Simulation summary

## the gas-phase reaction ZrF3 → ZrF2 + F
PBE0-D3(BJ) results
remark: not checked against measurements; a ground state's spin is unsure
reaction enthalpy at 298 K: 657.8 kJ/mol
reaction entropy at 298 K and 1 bar: 136 J/(mol K)

## gas-phase reaction BHI2 → BHI + I
r2SCAN-D4//PBE0-D3(BJ) results
remark: not checked against measurements
reaction enthalpy at 298 K: 329.0 kJ/mol

## the gas-phase reaction CH3CH(CH3)CH3 → CH3CHCH3 + CH3
optB88-vdW//PBE0-D3(BJ) results
reaction enthalpy at 298 K: 348.9 kJ/mol

## the gas-phase reaction CHCF → CCF + H
ωB97M(2)//PBE0-D3(BJ) results
reaction enthalpy at 298 K: 567.4 kJ/mol

## gas-phase reaction Ge(NEt2)4 + H2O → Ge(NEt2)3(OH) + HNEt2
PBE0-D3(BJ) results
remark: not checked against measurements
reaction enthalpy at 298 K: -26.8 kJ/mol
reaction entropy at 298 K and 1 bar: 58 J/(mol K)

## gas-phase reaction Mo(OMe)5 → MoH(OMe)4 + HCHO
ωB97M-V//PBE0-D3(BJ) results
remark: not checked against measurements
reaction enthalpy at 298 K: 189.9 kJ/mol
Gibbs energy of reaction at 298 K and 1 bar: 141 kJ/mol
Gibbs energy of reaction at 500 K and 1 bar: 106 kJ/mol
Gibbs energy of reaction at 700 K and 1 bar: 73 kJ/mol

## gas-phase reaction MoCl5 + SiF(OH)(OSiH3)2 → Mo(OSiF(OSiH3)2)Cl4 + HCl, second reactant: a molecular model of a silanol beside a fluoride; surface modeled: silica
PBE0-D3(BJ)//ωB97X-D3(BJ) results
remark: not checked against measurements
reaction enthalpy at 298 K: -35.0 kJ/mol

## gas-phase reaction Si(CH3)3(N(C(CH3)(NCH3))(CH3)) → CH3NC(CH3)NCH2 + SiH(CH3)3
ωB97M(2)//PBE0-D3(BJ) results
remark: not checked against measurements
reaction enthalpy at 298 K: 178.0 kJ/mol